First-principles data

1. isolated slab with 5 metal-atom layers built from bulk P42/nmc HfO2 in the (101) orientation, Miller indices referred to a 3.6 × 3.6 × 5.2 Å cell, NH substituted for O, 4 per 45 Å² surface cell on each side: LDA on r2SCAN+rVV10 geometries (remark: not checked against measurements; it may have no barrier to the lower form; sensitive to the arrangement of H; only metastable) absolute vacuum-level difference between the two surfaces 0.01 eV
2. NiSi2 (nickel silicide) in Fm-3m, Ni_i center: RPBE (remark: not checked against measurements; which defect holds an off-stoichiometry is unsure) E_f,eff (300 °C, stoichiometric composition) 2.19 eV
3. amorphous Si44N62H26 (a model of SiN:H at 20 at.% H concentration), reaction Si-H + NH3 → Si-NH2 + H2 of one molecule with one Si-H bond, at one 1.49 Å bond picked for a low product, with the attacked Si bonded to 1 H and 3 N, and the leaving H to 1 Si, at the transition state: r2SCAN+rVV10 (remark: the glass is a bond-switching model) ν_imag (rest of the glass frozen) 1249 1/cm, distance between the attacked Si and the leaving H 1.80 Å, Si–N distance (attacked atom to the molecule's N) 1.90 Å, r(N_mol···H_transferred) 1.32 Å, r(H···H) between the transferring and leaving atoms 0.98 Å
4. bare Ru(0001), reaction [C6H15O3Si]* + Ru(EtCp)2 → EtCp* + [C6H15O3Si]Ru(EtCp)* (Ru(EtCp)2 = bis(ethylcyclopentadienyl)ruthenium) at a full inhibitor layer of trimethoxy(propyl)silane (bound by Si(nPr)(OMe)3 → SiC6H15O3* + ½ H2; 1.9 per nm²), 1.57 nm² cell: rev-vdW-DF2//r2SCAN+rVV10 (remark: not checked against measurements; a higher saddle may lie on the way) TS energy relative to separated reactants 3.29 eV, E_a from the adsorbed state 4.04 eV
5. pair of neutral Ar and K atoms in vacuum, pair energy minus the sum of the isolated-atom energies, lowest state found: scalar-relativistic CCSD(T) (remark: not checked against measurements) potential energy of interaction with the atoms 0.15 Å apart 11832.3 eV, potential energy of interaction with the atoms 0.2 Å apart 6801.7 eV, potential energy of interaction with the atoms 0.25 Å apart 4360.1 eV, potential energy of interaction with the atoms 0.3 Å apart 2975.5 eV, potential energy of interaction with the atoms 0.35 Å apart 2047.7 eV, potential energy of interaction with the atoms 0.4 Å apart 1457.0 eV
6. Si0.5Ge0.5(100)-(2×1), with one H on each dimer atom, etch step (*Si)SiH3 + H(g) → *Si• + SiH4(g) (H• breaking the last Si-Si back bond; once the site has reacted with 2 H2), initial bond lengths of one Si at the site: Si–H 1.49, 1.49 and 1.49 Å, Si–Si 2.35 Å, 1.22 nm² surface cell: r2SCAN+rVV10 (remark: not checked against measurements; one random arrangement of the alloy) ΔE_r from isolated reactants to desorbed products -1.41 eV, ΔE from separated reactants to adsorbed products, prior to desorption -1.65 eV, E_des(product) 0.24 eV
7. dissociation of adsorbed CH3CH2CH2CH into adsorbed CH3CH2CH2C and an adsorbed H atom on Al-terminated γ-TiAl(110): r2SCAN+rVV10//rev-vdW-DF2 (remark: the same calculation in rev-vdW-DF2 missed its lab check; the slab's lower magnetic state isn't used) activation barrier relative to the adsorbed reactant 0.43 eV
8. amorphous oxide of Ga and Zn in the atomic ratio 1:1, O atom (bonded to 2 Ga and 1 Zn; 2.71 Å from the defect) at interstitial H (charge +1; as a hydroxyl; nearest metals Zn at 2.3 Å, Zn at 2.4 Å, Zn at 2.5 Å, Zn at 2.8 Å and Zn at 3.2 Å): HSE06 on r2SCAN geometries (remark: such values missed their lab check; a learned potential made the glass) ¹⁷O NMR quadrupolar coupling parameter C_Q 5.53 MHz
9. amorphous InGaZnO_x (In/Ga/Zn molar ratio 3/1/1), O atom (of a hydroxyl; neighbours In at 2.28 Å (which has 6 O), In at 2.30 Å (6 O), In at 2.31 Å (6 O); H at 0.977 Å; 0.98 Å from the defect) at interstitial H (charge +1; as a hydroxyl; nearest metals In at 2.6 Å, Zn at 2.7 Å, In at 2.7 Å, Ga at 2.7 Å and In at 2.8 Å): HSE06 on r2SCAN geometries (remark: such values missed their lab check; a learned potential made the glass) ¹⁷O NMR quadrupolar coupling parameter C_Q -6.23 MHz, EFG asymmetry parameter η 0.25
10. a Ge dangling bond (backed by two Ge and one O) near the interface of GeO2 on Ge(001), 0.9 Å into the Ge from interface 1, total charge 0, reaction: Ge-H + HF → Ge-F + H2: RPBE (remark: one path at one site in one model; not checked against measurements) initial-state energy E_IS referenced to the isolated neutral passivated dangling bond and HF(g) 0.43 eV, transition-state energy relative to the isolated neutral passivated site and gas-phase HF 1.78 eV, final-state energy relative to the isolated neutral passivated site and gas-phase HF 0.35 eV, ΔE(∞), reactants and products each at infinite separation -0.12 eV
11. amorphous In-Ga-Zn oxide (In:Ga:Zn = 1:1:4), In atom (neighbours O at 2.10, 2.11, 2.12, 2.16 and 2.20 Å; nearest metal Zn at 3.03 Å; 5.16 Å from the defect) at an O vacancy (charge +1; the missing O was bonded to 1 In, 1 Ga and 2 Zn; nearest metals Ga at 1.8 Å, Zn at 2.0 Å, In at 2.5 Å, Zn at 2.6 Å and Ga at 3.2 Å): DFT (r2SCAN) (remark: not checked against measurements; a learned potential made the glass; this method's Ga and In couplings were 30 to 70% too small in two measured radicals; the isotropic part lacks core polarization; this form is never the stable one in HSE06) isotropic hyperfine interaction with the indium-115 nucleus 37.2 MHz, principal hyperfine parameter A_ii of ¹¹⁵In (smallest in magnitude) 36.0 MHz, second-strongest principal hyperfine coupling to the indium-115 nucleus 36.2 MHz, ¹¹⁵In A-tensor principal value (largest by absolute value) 39.4 MHz
12. TiSi2 (titanium silicide) in Cmcm, 0.2 atomic percent excess titanium: RPBE + dilute-defect thermodynamics (remark: the same calculation in r2SCAN missed its lab check on diffusion in compounds) effective diffusion activation energy, Si vacancy mechanism, c direction, 300 °C, including vacancy formation and migration 0.30 eV, effective activation energy of Si interstitial diffusion along the c axis at 300 °C (formation + migration) 5.75 eV